Calculated properties

Sc3Sb2Te (P63/mmc) by PBEsol+SOC → phonon energy below which half of the resistivity at 77 K lies 13 meV
yttrium aluminum silicide (Y₂Al₃Si₂) (#12) by r²SCAN → phonon energy below which half of the resistivity at 77 K lies 18 meV
Ti₄AlCN₂ (#194) by r²SCAN → phonon energy below which half of the resistivity at 77 K lies 29 meV
La₅Sb₃Br (#193) by PBEsol+SOC → phonon energy below which half of the resistivity at 77 K lies 11 meV
D023 HfAl3 (I4/mmm) by PBEsol+SOC → phonon energy below which half of the resistivity at 77 K lies 15 meV
SrPdIn₂ intermetallic (#63) by r²SCAN → phonon energy below which half of the resistivity at 77 K lies 9.2 meV
PtAuAl₄ intermetallic (#123) by r²SCAN → phonon energy below which half of the resistivity at 77 K lies 10 meV
yttrium gallium phosphide (Y₂GaP) (#63) by r²SCAN → phonon energy below which half of the resistivity at 77 K lies 14 meV
zirconium aluminum carbide (Zr₄AlC₂) (#63) by r²SCAN → phonon energy below which half of the resistivity at 77 K lies 17 meV
calcium platinum zinc silicide (Ca₂Pt₃ZnSi₄) (#115) by PBEsol+SOC → phonon energy below which half of the resistivity at 77 K lies 8.5 meV
Ti₄GeN₃ (#194) by r²SCAN → phonon energy below which half of the resistivity at 77 K lies 21 meV
lanthanum palladium germanide (La₃Pd₃Ge) (#44) by r²SCAN → phonon energy below which half of the resistivity at 77 K lies 7.7 meV
calcium iridium silicide (Ca₂IrSi) (#160) by PBEsol+SOC → phonon energy below which half of the resistivity at 77 K lies 6.9 meV
barium nickel germanide (Ba₂Ni₅Ge₄) (#12) by r²SCAN → phonon energy below which half of the resistivity at 77 K lies 8.2 meV
BaZnSn intermetallic (#194) by PBEsol+SOC → phonon energy below which half of the resistivity at 77 K lies 9.1 meV
ZrTiTe4 (P2/m) by PBEsol+SOC → phonon energy below which half of the resistivity at 77 K lies 14 meV
half-Heusler MgCuBi (F-43m) by r²SCAN → phonon energy below which half of the resistivity at 77 K lies 9.1 meV
Y₃PdPt₂In₃ intermetallic (#189) by r²SCAN → phonon energy below which half of the resistivity at 77 K lies 11 meV
Ba₂Ga₇Sn intermetallic (#115) by PBEsol+SOC → phonon energy below which half of the resistivity at 77 K lies 9.2 meV
Y₂RhIrAl intermetallic (#44) by PBEsol+SOC → phonon energy below which half of the resistivity at 77 K lies 12 meV
Ir3Ge7-type molybdenum antimonide by PBEsol+SOC → phonon energy below which half of the resistivity at 77 K lies 13 meV
ScZr₂Ru₄Ga intermetallic (#166) by r²SCAN → phonon energy below which half of the resistivity at 77 K lies 17 meV
SrHgSn intermetallic (#186) by PBEsol+SOC → phonon energy below which half of the resistivity at 77 K lies 7.3 meV
Nb₂Ni intermetallic (#140) by r²SCAN → phonon energy below which half of the resistivity at 77 K lies 16 meV
ZrRh intermetallic (#62) by r²SCAN → phonon energy below which half of the resistivity at 77 K lies 12 meV
lutetium indium oxide (Lu₅In₃O) (#140) by r²SCAN → phonon energy below which half of the resistivity at 77 K lies 11 meV
Sc4GeTe3 (Cmmm) by r²SCAN → phonon energy below which half of the resistivity at 77 K lies 14 meV
HfGeS (#129) by PBEsol+SOC → phonon energy below which half of the resistivity at 77 K lies 14 meV
tetragonal germanium phosphide by r²SCAN → phonon energy below which half of the resistivity at 77 K lies 18 meV
terbium cobalt silicide (TbCoSi₃) (#107) by r²SCAN → phonon energy below which half of the resistivity at 77 K lies 18 meV
samarium ruthenium boride (SmRu₂B₂) (#70) by r²SCAN → phonon energy below which half of the resistivity at 77 K lies 10 meV
Sc4As3Se (Cmmm) by r²SCAN → phonon energy below which half of the resistivity at 77 K lies 23 meV